[optB88-vdW//rev-vdW-DF2] CHNH2* → CHNH* + H* on Ru(0001) (remark: not checked against measurements): reaction energy (each species adsorbed separately) = -0.41 eV